Relaxed structures from a DFT study of N on O's site near the interface of amorphous HfO2 on amorphous In3GaZn2O8

They can include metastable forms and reference structures, such as a clean host or a free molecule. Learned potentials proposed many of the starting structures, and made any amorphous part.

A periodic cell (Ga10Hf40In30NO159Zn20, charge +3), relaxed in HSE06:
260
Lattice="11 0 0 0 11 0 0 0 26.6804" pbc="T T T"
O 4.408 5.814 0.338
In 1.759 9.27 0.265
O 5.09 0.038 0.533
Ga 0.87 4.094 0.736
O 3.517 8.319 0.738
In 9.681 1.835 0.925
O 10.546 5.409 0.895
Zn 5.087 1.892 1.105
O 0.461 7.799 1.117
O 7.069 5.338 1.416
Zn 6.952 7.429 1.422
O 7.474 9.695 1.476
O 8.909 7.384 1.596
In 9.669 9.428 1.775
In 1.943 0.959 1.945
O 0.649 2.614 1.908
O 1.991 5.096 1.937
O 0.754 10.226 1.911
In 4.877 9.554 1.976
In 3.692 6.565 2.099
Zn 7.247 0.424 2.311
In 8.938 5.277 2.313
Zn 5.939 4.161 2.394
Ga 0.781 6.476 2.396
O 9.287 0.436 2.453
O 3.6 2.165 2.465
O 6.475 2.308 2.475
O 9.225 3.227 2.753
O 5.415 7.661 2.758
O 3.147 10.434 2.975
Zn 3.051 3.85 3.239
O 2.152 7.358 3.32
O 4.633 5.075 3.449
O 10.543 5.954 3.633
O 5.787 10.727 3.582
In 1.581 9.262 3.726
Zn 4.233 0.878 3.888
Zn 7.797 2.476 3.89
O 10.324 9.139 3.894
In 0.047 3.381 3.962
O 7.958 5.654 4.215
O 0.727 1.312 4.319
In 9.99 0.171 4.473
In 5.805 6.628 4.617
In 9.269 7.413 4.572
O 1.869 4.05 4.729
O 8.039 0.697 4.855
O 7.325 8.123 4.851
In 6.651 9.94 5.326
O 3.536 1.332 5.589
O 7.073 3.12 5.602
O 9.839 3.686 5.633
Ga 8.112 4.666 5.799
O 3.883 7.025 5.751
O 1.893 9.409 5.827
In 2.629 5.375 6.105
In 1.576 1.038 6.255
O 6.358 5.543 6.281
O 10.625 0.087 6.529
O 10.045 7.798 6.453
O 4.823 9.764 6.506
Ga 3.395 8.569 6.621
Zn 5.476 3.637 6.738
In 7.663 1.439 6.795
Zn 0.227 9.23 6.903
Ga 4.34 0.489 7.02
O 7.524 10.388 7.172
O 3.773 4.258 7.382
O 1.082 5.602 7.445
O 5.677 1.615 7.502
In 10.74 4.004 7.533
O 8.847 5.209 7.496
O 0.832 2.234 7.907
Ga 9.283 6.99 7.858
O 2.816 0.337 8.024
O 8.969 2.267 8.109
Zn 6.359 6.149 8.071
O 2.965 8.197 8.424
O 7.66 7.529 8.474
In 10.292 0.679 8.61
O 6.242 4.062 8.573
O 0.375 9.827 8.825
Zn 1.491 6.796 8.957
In 7.204 9.472 9
Zn 2.165 2.051 9.322
In 8.137 3.888 9.275
O 10.476 7.129 9.283
In 4.248 4.539 9.405
Zn 5.782 1.875 9.494
In 2.355 9.931 9.603
O 10.155 4.399 9.696
O 5.46 6.241 9.8
O 9.02 10.164 9.788
O 4.007 2.536 9.897
O 6.332 0.081 10.048
O 2.778 5.917 10.215
Ga 10.444 8.911 10.308
O 10.173 1.384 10.607
O 7.315 2.535 10.618
In 4.107 7.588 10.556
O 2.058 0.64 10.746
Ga 9.815 6.057 10.763
O 1.288 8.279 10.813
O 6.212 8.661 10.784
O 1.591 3.168 11.077
O 8.094 5.197 11.118
O 3.789 9.525 11.123
In 8.225 0.687 11.169
O 9.095 7.742 11.288
In 10.575 3.278 11.448
In 6.992 6.898 11.447
Ga 5.474 10.285 11.586
Zn 0.517 0.523 11.872
In 3.483 1.96 11.911
In 2.067 4.974 11.971
O 10.914 5.446 12.124
O 3.937 4.06 12.196
O 10.666 9.8 12.156
Zn 7.238 3.517 12.264
O 5.388 1.09 12.363
O 5.025 6.839 12.511
O 7.58 10.391 12.715
In 1.192 8.419 12.88
O 8.312 1.979 13.015
In 8.993 8.851 13.099
N 9.572 2.583 13.246
Ga 4.818 5.181 13.286
O 10.519 1.478 13.401
O 2.433 1.024 13.485
O 2.131 6.508 13.46
O 5.136 9.963 13.621
O 6.401 4.351 13.709
O 7.482 7.505 13.667
O 1.101 3.901 13.902
Zn 5.665 8.138 13.905
O 10.529 7.644 13.956
Hf 6.408 0.504 14.192
Hf 0.153 5.716 14.269
Zn 3.334 10.477 14.303
O 2.302 8.797 14.629
Hf 1.213 2.093 14.739
O 4.214 5.294 15.038
O 5.162 1.97 15.059
Zn 9.91 0.519 15.173
O 9.457 5.27 15.217
O 8.117 0.173 15.348
Zn 7.957 6.598 15.314
Hf 3.072 7.004 15.382
O 0.658 10.893 15.381
Hf 5.779 3.894 15.71
O 4.863 7.99 15.65
O 10.562 2.296 15.885
O 1.307 6.055 15.943
O 2.513 2.469 16.207
O 7.491 2.708 16.218
O 5.895 10.845 16.188
O 3.175 10.76 16.283
O 6.8 5.455 16.402
Hf 9.265 3.686 16.491
Hf 1.488 9.746 16.732
Hf 4.383 1.259 16.863
O 7.689 7.939 16.886
Hf 5.831 8.944 17.157
Hf 7.751 0.84 17.273
O 4.774 3.386 17.342
O 2.565 7.855 17.295
O 10.816 8.205 17.363
O 0.15 4.245 17.581
O 9.509 10.707 17.617
Hf 1.986 3.341 17.916
Hf 0.877 6.544 17.911
O 8.709 4.743 18.097
O 9.182 2.116 18.225
O 5.975 1.271 18.341
Hf 7.087 6.031 18.339
Hf 9.063 8.788 18.276
O 5.393 7.421 18.429
O 4.545 9.893 18.51
O 7.251 10.008 18.459
O 1.31 10.708 18.473
O 3.361 1.925 18.672
O 2.279 5.15 18.79
O 0.851 2.174 19.074
Hf 10.479 0.588 19.228
Hf 10.078 3.722 19.439
O 6.034 4.82 19.351
O 8.384 7.216 19.443
Hf 5.266 3.019 19.474
Hf 3.74 8.161 19.472
O 10.742 5.902 19.557
O 1.581 7.676 19.7
O 10.076 9.481 19.921
Hf 5.926 10.722 20.016
Hf 2.522 0.698 20.101
O 6.844 2.449 20.519
O 4.534 1.039 20.714
O 9.846 1.977 20.681
O 8.709 4.549 20.668
Hf 1.586 5.751 20.748
O 3.675 6.574 20.723
O 2.731 9.725 20.725
O 5.095 9.047 20.91
O 0.643 0.206 20.983
O 0.51 3.997 21.037
Hf 9.332 6.375 21.143
O 4.329 3.711 21.175
Hf 0.726 9.094 21.189
O 7.38 10.636 21.325
O 2.316 1.939 21.712
O 0.167 6.999 21.877
Hf 7.532 3.504 21.991
Hf 0.322 2.143 22.098
O 8.075 7.634 22.081
Hf 4.458 5.503 22.294
O 6.466 5.226 22.4
O 2.302 5.635 22.608
Hf 3.928 9.16 22.628
Hf 4.186 2.163 22.668
Hf 8.242 9.547 22.654
O 1.991 8.588 22.814
O 10.262 9.422 22.762
O 8.923 5.382 23.045
O 4.253 0.052 23.119
O 6.238 2.373 23.242
O 8.955 2.633 23.25
O 4.831 7.405 23.289
O 0.63 0.692 23.709
O 4.091 4.051 23.671
O 0.472 3.264 23.811
Hf 7.324 6.609 23.808
Hf 1.401 6.907 23.871
O 8.664 10.931 24.224
O 7.332 8.664 24.259
Hf 9.768 4.236 24.541
O 3.241 1.825 24.554
Hf 7.584 1.715 24.657
Hf 10.55 10.266 24.681
O 6.18 0.215 24.938
O 10.981 5.933 24.909
O 3.773 9.226 24.854
O 5.805 5.835 24.992
O 2.855 6.343 25.085
O 0.631 8.528 25.241
Hf 4.173 0.138 25.274
Hf 1.218 1.916 25.254
O 8.073 3.531 25.447
O 8.474 6.261 25.472
Hf 3.886 4.377 25.633
Hf 4.551 7.426 25.602
Hf 7.343 9.922 26.079
O 10.9 0.576 26.18
O 10.634 3.136 26.196
O 9.344 9.171 26.214
O 2.204 3.524 26.275
Zn 6.805 4.704 26.294
O 5.296 3.23 26.438
Hf 10.077 7.131 26.364
O 2.429 0.321 26.521
O 8.005 0.983 26.603
O 6.097 8.334 26.558

A periodic cell (Ga10Hf40In30NO159Zn20, charge +2, net moment 1 μB), relaxed in HSE06:
260
Lattice="11 0 0 0 11 0 0 0 26.6804" pbc="T T T"
O 4.354 5.802 0.335
In 1.72 9.25 0.253
O 5.047 0.034 0.542
Ga 0.836 4.074 0.75
O 3.476 8.305 0.741
In 9.656 1.811 0.935
O 10.521 5.4 0.92
Zn 5.062 1.883 1.113
O 0.415 7.795 1.132
O 7.041 5.321 1.43
Zn 6.918 7.409 1.411
O 7.434 9.678 1.477
O 8.869 7.364 1.604
In 9.626 9.405 1.78
In 1.931 0.945 1.926
O 0.622 2.59 1.923
O 1.957 5.08 1.947
O 0.717 10.224 1.903
In 4.858 9.539 1.973
In 3.657 6.554 2.103
Zn 7.218 0.418 2.299
In 8.909 5.266 2.337
Zn 5.903 4.143 2.39
Ga 0.739 6.457 2.4
O 9.252 0.416 2.47
O 3.58 2.146 2.477
O 6.455 2.299 2.49
O 9.203 3.216 2.789
O 5.387 7.643 2.755
O 3.126 10.424 2.966
Zn 3.022 3.834 3.229
O 2.113 7.345 3.314
O 4.607 5.059 3.45
O 5.771 10.714 3.584
O 10.51 5.954 3.658
In 1.537 9.254 3.679
Zn 4.208 0.853 3.911
Zn 7.76 2.473 3.919
O 10.279 9.115 3.898
In 0.021 3.346 3.998
O 7.931 5.634 4.247
O 0.698 1.283 4.346
In 9.963 0.142 4.489
In 5.783 6.609 4.615
In 9.236 7.401 4.607
O 1.852 4.021 4.724
O 8.016 0.695 4.884
O 7.292 8.115 4.864
In 6.63 9.937 5.339
O 3.559 1.298 5.631
O 7.053 3.128 5.647
O 9.806 3.648 5.677
O 3.854 6.998 5.686
Ga 8.101 4.664 5.843
O 1.838 9.427 5.761
In 2.622 5.336 6.102
In 1.587 0.947 6.254
O 6.362 5.583 6.322
O 10.598 0.022 6.539
O 9.916 7.805 6.528
Ga 3.34 8.551 6.531
O 4.794 9.73 6.47
In 7.669 1.435 6.819
Zn 5.487 3.628 6.823
Zn 0.235 9.153 6.932
Ga 4.362 0.444 7.081
O 7.518 10.376 7.206
O 3.808 4.317 7.416
O 1.042 5.505 7.402
O 5.685 1.633 7.524
In 10.724 3.915 7.585
O 8.822 5.177 7.557
O 0.856 2.162 7.905
Ga 9.186 6.961 7.935
O 2.793 0.238 8.002
Zn 6.169 6.212 8.079
O 8.927 2.241 8.196
O 2.743 8.116 8.23
In 10.286 0.607 8.58
O 6.225 4.166 8.687
O 7.581 7.492 8.72
O 0.374 9.742 8.846
Zn 1.482 6.686 8.896
In 7.146 9.569 9.081
Zn 2.188 1.88 9.343
In 8.12 3.91 9.325
O 10.466 7.007 9.276
Zn 5.705 1.63 9.542
In 4.218 4.506 9.472
In 2.457 9.742 9.559
O 5.535 10.743 9.677
O 10.158 4.246 9.774
O 5.231 6.435 9.791
O 9.005 10.184 9.84
O 4.029 2.496 9.872
O 2.607 5.693 10.249
Ga 10.478 8.82 10.288
O 10.553 1.251 10.515
O 2.348 0.447 10.735
O 7.247 2.506 10.697
Ga 9.887 5.948 10.796
O 1.277 8.159 10.799
In 6.963 6.95 11.011
O 8.104 5.231 11.125
O 6.676 8.943 11.143
O 1.704 2.971 11.185
In 3.752 7.189 11.157
O 3.728 9.187 11.234
O 9.209 7.669 11.294
In 10.675 3.056 11.526
Ga 5.297 10.153 11.505
In 9.024 0.356 11.652
N 8.068 2.306 11.723
In 3.59 1.916 11.911
Zn 0.924 0.418 12.005
O 4.046 4.042 12.13
In 2.07 4.772 12.148
O 10.673 9.793 12.127
O 10.891 5.203 12.165
O 5.405 0.889 12.303
O 5.362 6.697 12.513
Zn 8.063 4.014 12.884
In 1.209 8.317 12.851
O 10.609 1.524 13.111
O 2.572 6.62 13.13
In 9.023 8.629 13.146
O 7.975 10.455 13.161
Ga 5.002 5.054 13.281
O 2.462 0.926 13.464
O 5.145 9.801 13.617
O 6.422 4.076 13.823
O 1.186 3.867 13.929
O 10.628 7.432 13.861
O 7.633 7.455 14.002
Zn 5.826 8.012 13.975
Hf 6.3 0.374 14.239
Zn 3.344 10.348 14.323
O 9.204 4.444 14.381
Hf 10.926 5.502 14.38
O 2.202 8.752 14.621
Hf 1.132 1.991 14.71
Zn 9.764 0.65 14.887
O 4.284 5.279 14.984
O 5.156 1.907 15.113
Hf 3.098 6.979 15.334
O 0.474 10.896 15.342
O 7.999 0.527 15.415
Zn 8.204 6.661 15.609
O 10.437 2.38 15.711
O 4.853 7.955 15.668
Hf 5.768 3.881 15.799
O 1.444 5.873 15.781
O 2.412 2.353 16.2
O 9.948 5.899 16.21
O 5.785 10.718 16.159
O 3.067 10.705 16.258
O 7.428 2.825 16.438
O 6.864 5.445 16.428
Hf 9.226 3.823 16.467
Hf 1.344 9.7 16.706
Hf 4.297 1.177 16.859
O 7.622 7.953 17.035
O 2.405 7.818 17.194
Hf 5.779 8.913 17.206
O 4.581 3.391 17.349
Hf 7.749 0.941 17.36
O 10.751 8.268 17.37
O 0.128 4.118 17.581
Hf 0.614 6.391 17.627
O 9.446 10.703 17.66
Hf 2.018 3.318 17.899
O 9.227 2.107 18.23
O 8.629 4.677 18.212
O 5.903 1.262 18.318
Hf 9.013 8.817 18.348
Hf 7.051 6.013 18.382
O 5.292 7.387 18.448
O 4.467 9.894 18.522
O 7.19 10.03 18.514
O 1.264 10.67 18.466
O 3.33 1.863 18.669
O 2.161 5.19 18.689
O 0.882 2.15 19.113
Hf 10.473 0.58 19.228
O 5.961 4.788 19.343
Hf 10.054 3.7 19.442
Hf 5.209 2.983 19.464
O 10.685 5.895 19.496
O 8.331 7.203 19.497
Hf 3.64 8.16 19.465
O 1.533 7.743 19.761
O 10.013 9.501 19.985
Hf 5.872 10.698 20.039
Hf 2.477 0.689 20.111
O 6.812 2.425 20.499
Hf 1.533 5.795 20.635
O 4.497 1.043 20.727
O 9.819 1.963 20.691
O 8.703 4.518 20.727
O 3.632 6.538 20.665
O 2.704 9.74 20.771
O 5.042 9.022 20.912
O 0.615 0.203 20.998
O 0.479 4.008 21.031
Hf 9.299 6.357 21.143
O 4.294 3.686 21.169
Hf 0.697 9.085 21.197
O 7.298 10.627 21.381
O 2.287 1.935 21.729
O 0.111 6.993 21.869
Hf 7.477 3.482 21.983
Hf 0.3 2.16 22.084
O 8.037 7.615 22.099
Hf 4.395 5.492 22.255
O 6.415 5.209 22.397
O 2.254 5.637 22.539
Hf 3.885 9.152 22.63
Hf 4.147 2.154 22.669
Hf 8.204 9.527 22.668
O 1.953 8.571 22.835
O 10.22 9.404 22.793
O 4.215 0.044 23.132
O 8.874 5.38 23.079
O 6.194 2.359 23.256
O 8.898 2.626 23.262
O 4.78 7.384 23.282
O 0.595 0.685 23.717
O 4.039 4.05 23.657
O 0.425 3.257 23.82
Hf 7.28 6.587 23.807
Hf 1.356 6.865 23.828
O 8.623 10.915 24.247
O 7.29 8.647 24.271
Hf 9.72 4.222 24.547
O 3.21 1.825 24.57
Hf 7.546 1.705 24.665
Hf 10.518 10.252 24.681
O 10.943 5.915 24.915
O 3.738 9.216 24.863
O 6.144 0.203 24.951
O 5.765 5.82 25.003
O 2.817 6.317 25.057
O 0.589 8.508 25.247
Hf 4.137 0.129 25.276
Hf 1.176 1.909 25.254
O 8.039 3.512 25.473
O 8.429 6.253 25.495
Hf 3.848 4.361 25.621
Hf 4.502 7.408 25.596
Hf 7.31 9.904 26.078
O 10.864 0.57 26.189
O 10.599 3.128 26.213
O 9.309 9.155 26.225
O 2.168 3.513 26.283
Zn 6.774 4.7 26.301
Hf 10.045 7.116 26.363
O 2.391 0.304 26.519
O 5.261 3.227 26.451
O 7.966 0.969 26.623
O 6.049 8.324 26.562

A periodic cell (Ga10Hf40In30NO159Zn20, charge +2, net moment 1 μB), relaxed in HSE06:
260
Lattice="11 0 0 0 11 0 0 0 26.6804" pbc="T T T"
In 1.727 9.273 0.245
O 4.357 5.816 0.324
O 5.056 0.052 0.532
Ga 0.847 4.098 0.738
O 3.482 8.321 0.727
In 9.656 1.838 0.927
O 10.528 5.419 0.902
Zn 5.071 1.904 1.107
O 0.42 7.814 1.117
O 7.042 5.338 1.42
Zn 6.921 7.426 1.407
O 7.442 9.692 1.467
O 8.874 7.379 1.583
In 9.634 9.419 1.77
In 1.935 0.962 1.938
O 0.635 2.613 1.908
O 1.96 5.095 1.946
O 0.727 10.238 1.894
In 4.861 9.555 1.963
In 3.664 6.566 2.094
Zn 7.229 0.433 2.288
In 8.914 5.28 2.32
Zn 5.928 4.158 2.406
Ga 0.743 6.478 2.388
O 9.264 0.43 2.454
O 3.589 2.166 2.47
O 6.463 2.312 2.488
O 9.206 3.225 2.744
O 5.389 7.66 2.746
O 3.137 10.44 2.961
Zn 3.035 3.853 3.236
O 2.12 7.365 3.294
O 4.614 5.074 3.436
O 10.51 5.971 3.64
O 5.783 10.728 3.565
In 1.545 9.268 3.671
Zn 4.23 0.874 3.899
Zn 7.787 2.481 3.911
O 10.283 9.12 3.881
In 0.042 3.353 3.957
O 7.92 5.642 4.22
O 0.729 1.278 4.3
In 9.978 0.151 4.469
In 5.772 6.619 4.613
In 9.237 7.406 4.599
O 1.861 4.025 4.731
O 8.033 0.698 4.869
O 7.293 8.114 4.858
In 6.639 9.944 5.313
O 3.589 1.301 5.625
O 7.059 3.121 5.636
O 9.801 3.647 5.596
O 3.841 6.992 5.676
Ga 8.081 4.673 5.818
O 1.849 9.431 5.75
In 2.626 5.328 6.133
In 1.613 0.943 6.213
O 6.332 5.566 6.304
O 4.805 9.717 6.447
O 10.629 0.028 6.505
O 9.918 7.817 6.516
Ga 3.345 8.547 6.522
In 7.692 1.436 6.812
Zn 5.497 3.612 6.836
Zn 0.238 9.157 6.914
Ga 4.396 0.431 7.074
O 7.507 10.377 7.182
O 3.817 4.301 7.438
O 1.039 5.507 7.422
O 5.707 1.631 7.514
In 10.688 3.918 7.503
O 8.815 5.183 7.493
O 0.884 2.175 7.88
Ga 9.192 6.942 7.91
O 2.806 0.222 7.964
O 9.052 2.269 8.083
Zn 6.232 6.163 8.086
O 2.752 8.114 8.225
In 10.345 0.623 8.554
O 6.266 4.193 8.705
O 7.59 7.474 8.72
O 0.379 9.768 8.831
Zn 1.475 6.695 8.929
In 7.087 9.537 9.031
Zn 2.305 1.854 9.208
O 10.439 7.057 9.274
In 8.094 3.723 9.426
In 4.244 4.502 9.488
In 2.463 9.73 9.548
Zn 5.761 1.591 9.562
O 5.423 10.672 9.608
O 10.126 4.348 9.656
O 4.066 2.481 9.843
O 5.276 6.422 9.82
O 8.969 10.178 9.767
O 2.646 5.716 10.265
Ga 10.45 8.864 10.269
O 7.407 2.07 10.462
O 10.489 1.219 10.565
O 2.309 0.469 10.671
Ga 9.88 6.006 10.798
O 1.249 8.162 10.76
In 7.016 6.934 11.012
O 1.76 3.021 11.13
O 6.624 8.936 11.121
In 10.77 3.194 11.235
O 8.148 5.14 11.215
In 3.816 7.197 11.16
In 8.577 0.628 11.302
O 9.142 7.696 11.299
O 3.667 9.189 11.298
Ga 5.253 10.155 11.468
Zn 0.83 0.399 11.893
In 3.543 1.914 11.86
O 4.054 4.044 12.127
O 10.977 5.344 12.121
O 10.708 9.796 12.126
In 2.095 4.807 12.174
O 5.332 0.888 12.268
O 5.431 6.695 12.536
N 9.459 2.408 12.708
In 1.209 8.323 12.822
Zn 8.146 4.004 12.975
O 7.883 10.677 12.964
O 2.61 6.649 13.15
In 9.02 8.845 13.075
O 10.278 1.538 13.324
Ga 5.049 5.036 13.259
O 2.294 0.952 13.387
O 5.11 9.842 13.637
O 6.447 4.008 13.776
O 1.13 3.87 13.905
O 10.601 7.506 13.859
Zn 5.833 8.058 13.962
O 7.685 7.72 14.068
Hf 6.278 0.398 14.215
Zn 3.284 10.397 14.28
Hf 10.949 5.598 14.377
O 9.201 4.623 14.46
O 2.201 8.771 14.62
Hf 1.145 2.038 14.775
O 4.342 5.291 14.966
O 5.143 1.932 15.085
Zn 9.767 0.586 15.178
Hf 3.128 7.002 15.313
O 7.972 0.377 15.436
O 0.521 10.951 15.358
Zn 8.273 6.742 15.568
O 10.432 2.416 15.748
O 4.877 7.969 15.664
Hf 5.811 3.893 15.774
O 1.477 5.904 15.78
O 2.428 2.442 16.196
O 3.062 10.78 16.221
O 5.757 10.762 16.174
O 10.001 5.985 16.26
O 7.472 2.797 16.376
O 6.968 5.436 16.378
Hf 9.225 3.898 16.478
Hf 1.387 9.715 16.716
Hf 4.325 1.212 16.858
O 7.625 7.96 17.05
O 2.441 7.858 17.195
Hf 5.791 8.946 17.194
O 4.66 3.392 17.331
Hf 7.741 0.951 17.365
O 10.783 8.319 17.377
O 0.126 4.145 17.594
Hf 0.632 6.435 17.636
O 9.471 10.728 17.631
Hf 2.003 3.354 17.924
O 8.626 4.686 18.229
O 5.92 1.284 18.335
O 9.214 2.108 18.261
Hf 7.069 6.054 18.346
Hf 9.027 8.841 18.338
O 5.301 7.417 18.431
O 4.471 9.922 18.51
O 7.209 10.055 18.507
O 1.286 10.695 18.465
O 3.339 1.908 18.663
O 2.18 5.214 18.692
O 0.88 2.164 19.111
Hf 10.476 0.598 19.236
O 5.964 4.836 19.305
Hf 3.647 8.181 19.45
Hf 5.233 3.026 19.46
Hf 10.054 3.709 19.453
O 10.694 5.919 19.492
O 8.346 7.223 19.484
O 1.535 7.763 19.742
O 10.015 9.534 19.975
Hf 5.878 10.716 20.037
Hf 2.494 0.71 20.1
O 6.825 2.482 20.504
Hf 1.537 5.82 20.638
O 4.511 1.064 20.719
O 9.834 1.976 20.705
O 8.719 4.538 20.733
O 3.634 6.568 20.66
O 2.716 9.757 20.758
O 5.053 9.042 20.902
O 0.633 0.22 20.994
O 0.496 4.027 21.02
Hf 9.304 6.381 21.139
O 4.301 3.717 21.157
Hf 0.708 9.108 21.192
O 7.31 10.656 21.37
O 2.301 1.956 21.716
O 0.117 7.017 21.862
Hf 7.488 3.521 22.001
Hf 0.32 2.177 22.088
O 8.047 7.64 22.092
Hf 4.398 5.519 22.25
O 6.417 5.242 22.387
O 2.258 5.663 22.535
Hf 3.894 9.174 22.622
Hf 4.159 2.177 22.662
Hf 8.212 9.554 22.661
O 1.96 8.595 22.823
O 10.228 9.43 22.781
O 4.224 0.066 23.121
O 8.87 5.395 23.075
O 6.201 2.387 23.255
O 8.905 2.648 23.27
O 4.789 7.409 23.274
O 4.044 4.072 23.644
O 0.608 0.707 23.711
O 0.436 3.279 23.815
Hf 7.282 6.615 23.802
Hf 1.362 6.892 23.828
O 8.63 10.94 24.237
O 7.295 8.672 24.26
Hf 9.728 4.24 24.546
O 3.219 1.847 24.558
Hf 7.55 1.726 24.668
Hf 10.524 10.275 24.676
O 6.15 0.222 24.94
O 10.945 5.939 24.901
O 3.744 9.238 24.853
O 5.768 5.838 24.993
O 2.821 6.339 25.048
O 0.598 8.532 25.235
Hf 4.144 0.151 25.27
Hf 1.187 1.926 25.255
O 8.049 3.532 25.479
O 8.431 6.276 25.485
Hf 3.86 4.376 25.611
Hf 4.505 7.428 25.59
Hf 7.314 9.922 26.072
O 10.868 0.59 26.182
O 10.61 3.146 26.203
O 9.315 9.176 26.21
O 2.178 3.535 26.272
Zn 6.775 4.718 26.295
O 5.271 3.231 26.425
Hf 10.046 7.138 26.354
O 2.398 0.33 26.512
O 7.97 0.985 26.617
O 6.056 8.339 26.55
